Computed values

We ran DFT-PBE on Sn substituting for Bi in ScBiAl2O6 in R3 (1 in 4) and found that its calculated gap between filled and empty levels is 0.296 eV. When a W_Ta center in TaMoCo6 in P4/mmm, no. 123 (1 in 4) is calculated with DFT (r2SCAN), the density of states within about 0.4 eV of the Fermi level is 0.785 states/eV per atom. We ran DFT-PBE on TiTa2VO8 in P2/m, no. 10 and found that its density of states within about 0.4 eV of the Fermi level is 0.448 states/eV per atom, its spin polarisation near the Fermi level is 62.04 % and its largest spin moment on one atom is 1.986 μB. We ran DFT (LDA) on the (11-20) face of ordered GaP0.6As0.4 in R3m, no. 160 (7.9 Å film) (remark: doubtful: it includes the strain energy of another functional's geometry) and found that its surface energy is 0.87 J/m². We ran PBE0 on a V_O^0 center (next to 2 Sc) in ScPb2NbO6 in Amm2, no. 38 (30-atom cell) and found that its calculated gap between filled and empty levels is 2.319 eV. We ran PET-OMat-S (machine-learned potential) on a S_i^0 center in BaNa2S2 in P-3m1, no. 164 (30-atom cell, from the pure elements) and found that its defect formation energy is 0.64 eV. As measured, ZnTe (F-43m) has a surface energy of 0.56 J/m² ((110) face, fracture energy, fracture experiments). When the (10-10) face of wurtzite zinc telluride in P63mc, no. 186 (11.1 Å film) is calculated with DFT-PBEsol, the surface energy is 0.30 J/m². When a slab cut parallel to the (001) plane of barium orthostannate (about 13 Å thick, with Sr for the outermost Ba) is calculated with rev-vdW-DF2, the ionization potential is 4.82 eV. When a neutral H interstitial in CaI2 in Pnnm (24-atom cell) is calculated with DFT (r2SCAN), the net spin moment of the cell is 1 μB. We ran DFT-PBEsol on the (11-20) face of GeSb2Se4 in R-3m, no. 166 (7.6 Å film) and found that its calculated band gap is 0.57 eV. When the (001) face of Pd2Au in Cmcm, no. 63 (9.9 Å film) is calculated with DFT-PBEsol, the density of states within about 0.2 eV of the Fermi level is 1.261 states/eV per atom. When a slab cut parallel to the (001) plane of nickel monosilicide (about 9 Å thick, with Fe for the outermost Ni) is calculated with DFT (r2SCAN), the net moment is 0.18 μB per atom.